formula & symmetry & case & functional & remark & result \\
\hline
Pd5Sn intermetallic & Cmmm & (100) face, 8.0 Å slab & r²SCAN & - & D(E) averaged from about 0.2 eV below to about 0.2 eV above E_F 0.732 states/eV per atom \\
hafnium zirconium tungsten carbide Hf2Zr2WC5 & R3m & sodium substitutional on hafnium (site 2 of 2), 1 out of 6 & r²SCAN & - & D(E) averaged from about 0.4 eV below to about 0.4 eV above E_F 0.324 states/eV per atom \\
TiMo3 & Fm-3m & Sc substituting for Ti, 1 in 8 & LDA & doubtful: it includes the strain energy of another functional's geometry & energy of substitution 0.96 eV \\
BCl2CsO3Zn2 & R32 & - & r2SCAN+rVV10 & - & calculated largest energy gap near the Fermi level 4.298 eV; calculated E_LUMO − E_HOMO 4.298 eV \\
In6Al2Sb3P3As2 & Cm & - & PET-OMAD-S+D3(BJ) (machine-learned potential) & - & longitudinal sound velocity v_l (polycrystalline) 4.140 km/s; transverse wave speed c_T in a polycrystalline solid 2.118 km/s; θ_D^el 235.4 K \\
Al2As4In5Sb3 & Cm & - & evGW0@r2SCAN & - & calculated largest energy gap near the Fermi level 0.482 eV; calculated E_LUMO − E_HOMO 0.482 eV \\
Al2CuGaHf3Rh2 & Amm2 & - & PBEsol & - & D(E) averaged from about 0.2 eV below to about 0.2 eV above E_F 0.272 states/eV per atom; G_Hill 76.09 GPa; isotropic Young's modulus in the Voigt–Reuss–Hill (VRH) scheme 197.1 GPa; Hill-averaged Poisson ratio 0.295; longitudinal sound velocity v_l (polycrystalline) 4.979 km/s; transverse wave speed c_T in a polycrystalline solid 2.686 km/s \\
Mg3ZrCu8 intermetallic & P3m1 & cobalt substitutional on copper (site 1 of 4), 1 out of 24 & r²SCAN & - & a-axis lattice constant 4.947 angstrom; length of lattice vector c 8.031 angstrom; average of the 6 shortest interatomic distances from the doping site 2.476 angstrom; relative variation of the volume per atom 0.104 % \\